First-principles data

Y2Pt4AuGe3 [P-4m2] by r²SCAN => intensity reflection coefficient at 450 nm 42 %, intensity reflection coefficient at 550 nm 40 %, intensity reflection coefficient at 633 nm 51 %, intensity reflection coefficient at 650 nm 55 %
DyCuIn [P-62m] by r²SCAN => intensity reflection coefficient at 450 nm 50 %, intensity reflection coefficient at 550 nm 54 %, intensity reflection coefficient at 633 nm 52 %, intensity reflection coefficient at 650 nm 54 %
RhAg8 [I4/mmm] by r²SCAN => intensity reflection coefficient at 450 nm 66 %, intensity reflection coefficient at 550 nm 74 %, intensity reflection coefficient at 633 nm 75 %, intensity reflection coefficient at 650 nm 74 %
Ti4PtIn [C2/m] by r²SCAN => intensity reflection coefficient at 450 nm 51 %, intensity reflection coefficient at 550 nm 55 %, intensity reflection coefficient at 633 nm 56 %, intensity reflection coefficient at 650 nm 56 %
Ca2Rh3IrGe4 [P-4m2] by r²SCAN => intensity reflection coefficient at 450 nm 40 %, intensity reflection coefficient at 550 nm 46 %, intensity reflection coefficient at 633 nm 48 %, intensity reflection coefficient at 650 nm 49 %
SrYZn2 [P4/mmm] by r²SCAN => intensity reflection coefficient at 450 nm 55 %, intensity reflection coefficient at 550 nm 47 %, intensity reflection coefficient at 633 nm 49 %, intensity reflection coefficient at 650 nm 49 %
Zr4RhPd3 [Pm] by r²SCAN => intensity reflection coefficient at 450 nm 43 %, intensity reflection coefficient at 550 nm 52 %, intensity reflection coefficient at 633 nm 54 %, intensity reflection coefficient at 650 nm 55 %
SrLa2Pd9 [R-3m] by r²SCAN => intensity reflection coefficient at 450 nm 50 %, intensity reflection coefficient at 550 nm 53 %, intensity reflection coefficient at 633 nm 58 %, intensity reflection coefficient at 650 nm 59 %
LaYZnIn [F-43m] by r²SCAN => intensity reflection coefficient at 450 nm 58 %, intensity reflection coefficient at 550 nm 55 %, intensity reflection coefficient at 633 nm 56 %, intensity reflection coefficient at 650 nm 56 %
SrAlSi [P6_3/mmc] by r²SCAN => intensity reflection coefficient at 450 nm 39 %, intensity reflection coefficient at 550 nm 38 %, intensity reflection coefficient at 633 nm 29 %, intensity reflection coefficient at 650 nm 27 %
NaPtF6 [R-3] by r²SCAN => intensity reflection coefficient at 450 nm 18 %, intensity reflection coefficient at 550 nm 17 %, intensity reflection coefficient at 633 nm 12 %, intensity reflection coefficient at 650 nm 12 %
Y2HfSi2 [P4/mbm] by r²SCAN => intensity reflection coefficient at 450 nm 44 %, intensity reflection coefficient at 550 nm 47 %, intensity reflection coefficient at 633 nm 43 %, intensity reflection coefficient at 650 nm 44 %
SrNi2Si [P63/mmc] by r²SCAN => intensity reflection coefficient at 450 nm 48 %, intensity reflection coefficient at 550 nm 48 %, intensity reflection coefficient at 633 nm 47 %, intensity reflection coefficient at 650 nm 49 %
BaFe2As2 [I4/mmm] by r²SCAN => intensity reflection coefficient at 450 nm 40 %, intensity reflection coefficient at 550 nm 44 %, intensity reflection coefficient at 633 nm 46 %, intensity reflection coefficient at 650 nm 47 %
MgPd3In2 [P-3m1] by r²SCAN => intensity reflection coefficient at 450 nm 31 %, intensity reflection coefficient at 550 nm 49 %, intensity reflection coefficient at 633 nm 78 %, intensity reflection coefficient at 650 nm 82 %
KAmSe2 [R-3m] by r2SCAN+rVV10 => intensity reflection coefficient at 450 nm 17 %, intensity reflection coefficient at 550 nm 24 %, intensity reflection coefficient at 633 nm 21 %, intensity reflection coefficient at 650 nm 21 %